{"formula": "ordered Ga0.75Al0.25N", "sg": "P3m1", "case": "+0.8% axial strain in the [0001] direction", "xc": "GFN1-xTB (tight binding)", "strain energy per atom [meV/atom]": 0.454, "stress along the uniaxial loading direction (positive for tension) [GPa]": 1.390}
{"formula": "Cd2 N3 Ta1", "sg": "C2/m", "case": "+0.8% axial strain in the [100] direction", "xc": "PET-OMAD-S (machine-learned potential)", "strain energy per atom [meV/atom]": 0.523, "stress along the uniaxial loading direction (positive for tension) [GPa]": 1.692}
{"formula": "Al4 Cu5 Pt1", "sg": "P3m1", "case": "biaxial ε∥ = -1.2%, (0001) plane", "xc": "DFT-PBEsol", "strain energy per atom [meV/atom]": 3.479, "half-trace of the in-plane stress tensor (compression negative) [GPa]": -3.379}
{"formula": "CdMnSe2", "sg": "Cm", "case": "+1.6% biaxial strain in the (001) plane", "xc": "PET-OMat-S (machine-learned potential)", "strain energy per atom [meV/atom]": 3.289, "half-trace of the in-plane stress tensor (compression negative) [GPa]": 1.204}
{"formula": "CsCl-type IrAl", "case": "ε = +3% along [110], all other strain components zero", "xc": "DFT-r2SCAN", "strain energy per atom [meV/atom]": 15.40, "stress along the uniaxial loading direction (positive for tension) [GPa]": 11.65}
{"formula": "Cr1 N3 V1 Zr1", "sg": "P3m1", "case": "biaxial ε∥ = +0.75%, (0001) plane", "xc": "PET-OMat-S (machine-learned potential)", "strain energy per atom [meV/atom]": 0.964, "half-trace of the in-plane stress tensor (compression negative) [GPa]": 1.984}
{"formula": "As3 Hf1 Ni4 P1 Ti1 Zr1", "sg": "Pm", "case": "biaxial ε∥ = +1%, (001) plane", "xc": "DFT-PBEsol", "strain energy per atom [meV/atom]": 2.226, "half-trace of the in-plane stress tensor (compression negative) [GPa]": 2.598}
{"formula": "Ge2 Pd2 Pt1 Si1 Ti3", "sg": "Amm2", "case": "ε = +3% along [001], all other strain components zero", "xc": "PET-OMat-S (machine-learned potential)", "strain energy per atom [meV/atom]": 9.859, "stress along the uniaxial loading direction (positive for tension) [GPa]": 6.595}
{"formula": "Al1 Co2 Ta1", "sg": "Fm-3m", "case": "biaxial ε∥ = +1%, (110) plane", "xc": "EAM (force field)", "strain energy per atom [meV/atom]": 1.473, "half-trace of the in-plane stress tensor (compression negative) [GPa]": 1.659}
{"formula": "Hg3 S2 Te2 Zn1", "sg": "P3m1", "case": "biaxial ε∥ = +1.2%, (0001) plane", "xc": "DFT-PBEsol", "strain energy per atom [meV/atom]": 2.001, "half-trace of the in-plane stress tensor (compression negative) [GPa]": 0.999}
{"formula": "Hf4 N4 Zr1", "sg": "I4/m", "case": "biaxial ε∥ = -0.5%, (001) plane", "xc": "DFT-r2SCAN", "strain energy per atom [meV/atom]": 0.935, "half-trace of the in-plane stress tensor (compression negative) [GPa]": -1.936}
{"formula": "Cu2 Rh5", "sg": "Immm", "case": "+1.2% axial strain in the [001] direction", "xc": "PET-OMAD-S (machine-learned potential)", "strain energy per atom [meV/atom]": 1.696, "stress along the uniaxial loading direction (positive for tension) [GPa]": 3.330}
{"formula": "Mg1 Pb3 S3 Se1", "sg": "R3m", "case": "biaxial ε∥ = +4.5%, (0001) plane", "xc": "AM05", "strain energy per atom [meV/atom]": 24.32, "half-trace of the in-plane stress tensor (compression negative) [GPa]": 3.460}
{"formula": "Cu1 O2 Zn1", "sg": "P3m1", "case": "-2% axial strain in the [1-100] direction", "xc": "PET-OMat-S (machine-learned potential)", "strain energy per atom [meV/atom]": 1.383, "stress along the uniaxial loading direction (positive for tension) [GPa]": -1.793}
{"formula": "Al4 Ni3 Ru2 W1", "sg": "P4mm", "case": "+2% axial strain in the [110] direction", "xc": "PET-OMat-S (machine-learned potential)", "strain energy per atom [meV/atom]": 3.441, "stress along the uniaxial loading direction (positive for tension) [GPa]": 4.348}
{"formula": "Ag1 Cu4 Ir1", "sg": "P3m1", "case": "+1% axial strain in the [11-20] direction", "xc": "DFT-PBEsol", "strain energy per atom [meV/atom]": 0.647, "stress along the uniaxial loading direction (positive for tension) [GPa]": 1.558}
{"formula": "As1 Ga6 N2 P3", "sg": "P3m1", "case": "[1-100], [0001] shear strain component = +3%", "xc": "optPBE-vdW", "strain energy per atom [meV/atom]": 2.223, "τ [GPa]": 1.281}
{"formula": "O4 Sn3", "sg": "P2_1/c", "case": "biaxial ε∥ = -3%, (100) plane", "xc": "r2SCAN+rVV10", "strain energy per atom [meV/atom]": 17.57, "half-trace of the in-plane stress tensor (compression negative) [GPa]": -5.653}
{"formula": "In4 P4 Se1 Zn1", "sg": "R3m", "case": "biaxial ε∥ = +2.4%, (0001) plane", "xc": "DFT-HSE06", "strain energy per atom [meV/atom]": 12.57, "half-trace of the in-plane stress tensor (compression negative) [GPa]": 3.220}
{"formula": "Lu6Se5", "sg": "C2/m", "case": "-0.8% biaxial strain in the (001) plane", "xc": "PET-OMat-S (machine-learned potential)", "strain energy per atom [meV/atom]": 0.929, "half-trace of the in-plane stress tensor (compression negative) [GPa]": -0.786}
{"formula": "La1 O6 Rh2", "sg": "P-31m", "case": "biaxial ε∥ = -1.2%, (10-10) plane", "xc": "MACE-MPA-0 (machine-learned potential)", "strain energy per atom [meV/atom]": 2.300, "half-trace of the in-plane stress tensor (compression negative) [GPa]": -2.260}
{"formula": "Mg3MoN4", "sg": "Pmn21", "case": "+0.75% biaxial strain in the (010) plane", "xc": "SevenNet-0 (machine-learned potential)", "strain energy per atom [meV/atom]": 0.670, "half-trace of the in-plane stress tensor (compression negative) [GPa]": 1.093}
{"formula": "Pd1 S6 Ta2", "sg": "C2/m", "case": "biaxial ε∥ = +3%, (100) plane", "xc": "rVV10", "strain energy per atom [meV/atom]": 12.26, "half-trace of the in-plane stress tensor (compression negative) [GPa]": 3.222}
{"formula": "Ga5 In2 P6 Sb1", "sg": "R3m", "case": "biaxial ε∥ = +2.25%, (0001) plane", "xc": "PET-OMAD-S (machine-learned potential)", "strain energy per atom [meV/atom]": 9.741, "half-trace of the in-plane stress tensor (compression negative) [GPa]": 2.974}